amorphous oxide of In and Zn in the atomic ratio 5:1, In atom (bonded to 5 O; 2.63 Å from the defect) at two interstitial H from a split H2 (charge 0; as one H on metal and a hydroxyl; the metals nearest to either H are In at 1.8 Å, Zn at 2.3 Å, In at 2.6 Å, In at 2.8 Å and In at 3.2 Å)
functional: HSE06 on r²SCAN geometries
remark: such values missed their lab check, which had only other elements; a learned potential made the glass
¹¹⁵In NQCC (C_Q): 225 MHz

a-In–Ga–Zn–O with cation ratio In:Ga:Zn = 1:4:1, In atom (bonded to 5 O; 2.41 Å from the defect) at interstitial H (charge -1; as a hydroxyl; nearest metals Ga at 2.4 Å, In at 2.4 Å, Ga at 2.5 Å, Zn at 2.6 Å and Ga at 2.7 Å)
functional: HSE06 on r²SCAN geometries
remark: such values missed their lab check, which had only other elements; a learned potential made the glass; metals trap two of the electrons, and in HSE06 such forms are almost never as stable as charge +1
¹¹⁵In NQCC (C_Q): 230 MHz

amorphous oxide of In and Ga in the atomic ratio 1:1, In atom (bonded to 5 O at 2.01 to 2.45 Å), defect-free, quenched sample 7
functional: HSE06 on r²SCAN geometries
remark: such values missed their lab check, which had only other elements; a learned potential made the glass
¹¹⁵In NQCC (C_Q): -296 MHz

amorphous In-Ga oxide (In:Ga = 2:1), In atom (bonded to 5 O; 3.94 Å from the defect) at an O vacancy holding one H (charge +1; as H on metal; the missing O was bonded to 2 In and 1 Ga; nearest metals In at 1.9 Å, Ga at 2.0 Å, In at 2.5 Å, In at 3.4 Å and In at 3.4 Å)
functional: LAK on r²SCAN geometries
remark: such values missed their lab check, which had only other elements; a learned potential made the glass
¹¹⁵In NQCC (C_Q): 119 MHz

amorphous oxide of In and Ga in the atomic ratio 1:5, In atom (neighbours O at 2.04, 2.09, 2.13, 2.13 and 2.39 Å; nearest metal Ga at 3.12 Å; 2.67 Å from the defect) at an O vacancy (charge +2; the missing O was bonded to 1 In and 2 Ga; nearest metals Ga at 2.5 Å, In at 2.7 Å, In at 3.4 Å, Ga at 3.6 Å and Ga at 3.7 Å)
functional: LAK on r²SCAN geometries
remark: such values missed their lab check, which had only other elements; a learned potential made the glass; includes a lasting rearrangement of the glass
¹¹⁵In NQCC (C_Q): -239 MHz
quadrupolar asymmetry parameter ηQ: 0.59

a-In–Ga–Zn–O with cation ratio In:Ga:Zn = 2:1:1, In atom (bonded to 5 O; 3.11 Å from the defect) at an O vacancy with one H 2.6 Å away (charge -1; as H on metal; the missing O was bonded to 3 In; the metals nearest to the vacant site are In at 1.7 Å, In at 1.8 Å, In at 2.3 Å, In at 3.1 Å and Ga at 3.4 Å)
functional: HSE06 on r²SCAN geometries
remark: such values missed their lab check, which had only other elements; a learned potential made the glass; it may ionize in a larger cell; metals trap two of the electrons, and in HSE06 such forms are almost never as stable as charge +1; the sign means little, as η is near 1
¹¹⁵In NQCC (C_Q): -197 MHz

a-In–Ga–Zn–O with cation ratio In:Ga:Zn = 3:1:2, In atom (with a share of the trapped electrons; neighbours O at 2.12, 2.22 and 2.26 Å; nearest metal Zn at 3.05 Å; 1.47 Å from the defect) at an O vacancy with one H 2.8 Å away (charge -1; as H on metal; the missing O was bonded to 2 In, 1 Ga and 1 Zn; the metals nearest to the vacant site are In at 1.5 Å, In at 2.1 Å, Zn at 2.2 Å, Ga at 2.2 Å and Ga at 3.4 Å)
functional: HSE06 on r²SCAN geometries
remark: such values missed their lab check, which had only other elements; a learned potential made the glass; metals trap two of the electrons, and in HSE06 such forms are almost never as stable as charge +1
¹¹⁵In NQCC (C_Q): -314 MHz
quadrupolar asymmetry parameter ηQ: 0.51

a-InGaZnO4 (cooling rate 3 K/ps), In atom (neighbours O at 2.01, 2.02, 2.12, 2.33 and 2.43 Å; nearest metal In at 3.14 Å; 3.89 Å from the defect) at interstitial H (charge +1; as a hydroxyl; nearest metals Ga at 2.3 Å, Ga at 2.6 Å, In at 2.8 Å, Zn at 2.9 Å and In at 3.0 Å)
functional: HSE06 on r²SCAN geometries
remark: such values missed their lab check, which had only other elements; a learned potential made the glass; includes a lasting rearrangement of the glass; the sign means little, as η is near 1
¹¹⁵In NQCC (C_Q): -327 MHz
quadrupolar asymmetry parameter ηQ: 0.96

a-In–Ga–Zn–O with cation ratio In:Ga:Zn = 4:1:1, In atom (bonded to 6 O at 2.05 to 2.57 Å), defect-free, quenched sample 5
functional: DFT (r2SCAN)
remark: such values missed their lab check, which had only other elements; a learned potential made the glass; the sign means little, as η is near 1
¹¹⁵In NQCC (C_Q): -220 MHz
quadrupolar asymmetry parameter ηQ: 1

amorphous oxide of In and Zn in the atomic ratio 2:1, In atom (bonded to 4 O at 2.03 to 2.15 Å), defect-free, quenched sample 8
functional: DFT (r2SCAN)
remark: such values missed their lab check, which had only other elements; a learned potential made the glass
¹¹⁵In NQCC (C_Q): -329 MHz
quadrupolar asymmetry parameter ηQ: 0.48

amorphous In2O3, In atom (with a share of the trapped electrons; neighbours O at 2.14, 2.17, 2.24 and 2.24 Å; nearest metal In at 3.09 Å; 1.69 Å from the defect) at an O vacancy (charge 0; the missing O was bonded to 4 In; nearest metals In at 1.7 Å, In at 2.0 Å, In at 2.3 Å, In at 2.7 Å and In at 3.4 Å)
functional: HSE06 on r²SCAN geometries
remark: such values missed their lab check, which had only other elements; a learned potential made the glass
¹¹⁵In NQCC (C_Q): 151 MHz
quadrupolar asymmetry parameter ηQ: 0.47

a-In–Ga–Zn–O with cation ratio In:Ga:Zn = 3:1:1, In atom (bonded to 6 O at 2.11 to 2.41 Å), defect-free, quenched sample 7
functional: HSE06 on r²SCAN geometries
remark: such values missed their lab check, which had only other elements; a learned potential made the glass
¹¹⁵In NQCC (C_Q): -208 MHz

amorphous oxide of In and Ga in the atomic ratio 3:1, In atom (bonded to 6 O at 2.12 to 2.36 Å) (the lower in coupling of 2 such), defect-free, quenched sample 6
functional: HSE06 on r²SCAN geometries
remark: such values missed their lab check, which had only other elements; a learned potential made the glass
¹¹⁵In NQCC (C_Q): -160 MHz

amorphous oxide of In and Ga in the atomic ratio 1:2, In atom (neighbours O at 2.08, 2.08, 2.11, 2.12 and 2.24 Å; nearest metal Ga at 2.91 Å; 2.49 Å from the defect) at an O vacancy (charge +2; the missing O was bonded to 2 In and 1 Ga; nearest metals Ga at 2.2 Å, In at 2.5 Å, Ga at 2.5 Å, In at 2.9 Å and In at 3.5 Å)
functional: DFT (r2SCAN)
remark: such values missed their lab check, which had only other elements; a learned potential made the glass; the sign means little, as η is near 1
¹¹⁵In NQCC (C_Q): -206 MHz
quadrupolar asymmetry parameter ηQ: 0.92

amorphous In-Zn oxide (In:Zn = 1:1), In atom (bonded to 6 O at 2.10 to 2.32 Å), defect-free, quenched sample 7
functional: DFT (r2SCAN)
remark: such values missed their lab check, which had only other elements; a learned potential made the glass
¹¹⁵In NQCC (C_Q): -175 MHz
quadrupolar asymmetry parameter ηQ: 0.53

a-In–Ga–Zn–O with cation ratio In:Ga:Zn = 2:3:1, In atom (bonded to 6 O at 2.08 to 2.28 Å), defect-free, quenched sample 4
functional: DFT (r2SCAN)
remark: such values missed their lab check, which had only other elements; a learned potential made the glass
¹¹⁵In NQCC (C_Q): 212 MHz
quadrupolar asymmetry parameter ηQ: 0.48

a-In–Ga–Zn–O with cation ratio In:Ga:Zn = 5:1:3, In atom (bonded to 5 O at 2.05 to 2.21 Å), defect-free, quenched sample 6
functional: HSE06 on r²SCAN geometries
remark: such values missed their lab check, which had only other elements; a learned potential made the glass
¹¹⁵In NQCC (C_Q): -189 MHz

amorphous oxide of In and Zn in the atomic ratio 1:5, In atom (bonded to 5 O; 3.07 Å from the defect) at interstitial H (charge -1; as H on metal; nearest metals Zn at 1.6 Å, Zn at 1.7 Å, Zn at 2.4 Å, Zn at 2.5 Å and In at 3.1 Å)
functional: DFT (r2SCAN)
remark: such values missed their lab check, which had only other elements; a learned potential made the glass; usually not the lowest form at this charge; the sign means little, as η is near 1
¹¹⁵In NQCC (C_Q): -109 MHz
quadrupolar asymmetry parameter ηQ: 0.93

a-In–Ga–Zn–O with cation ratio In:Ga:Zn = 2:1:3, In atom (bonded to 5 O; to 6 O without the defect; 3.39 Å from the defect) at interstitial H (charge -1; as a hydroxyl; nearest metals Zn at 2.3 Å, Zn at 2.4 Å, Zn at 2.5 Å, Zn at 2.6 Å and In at 2.8 Å)
functional: LAK on r²SCAN geometries
remark: such values missed their lab check, which had only other elements; a learned potential made the glass; metals trap two of the electrons, and in HSE06 such forms are almost never as stable as charge +1; includes a lasting rearrangement of the glass
¹¹⁵In NQCC (C_Q): 229 MHz

a-In–Ga–Zn–O with cation ratio In:Ga:Zn = 10:1:1, In atom (bonded to 5 O at 2.05 to 2.24 Å), defect-free, quenched sample 7
functional: HSE06 on r²SCAN geometries
remark: such values missed their lab check, which had only other elements; a learned potential made the glass
¹¹⁵In NQCC (C_Q): -151 MHz

amorphous oxide of In and Zn in the atomic ratio 1:2, In atom (bonded to 6 O; 3.29 Å from the defect) at an O vacancy with two H 4.3 Å away (charge 0; as two H on metals; the missing O was bonded to 4 In; the metals nearest to the vacant site are In at 2.2 Å, In at 2.7 Å, In at 2.7 Å, In at 2.9 Å and Zn at 3.0 Å)
functional: LAK on r²SCAN geometries
remark: such values missed their lab check, which had only other elements; a learned potential made the glass; includes a lasting rearrangement of the glass
¹¹⁵In NQCC (C_Q): -221 MHz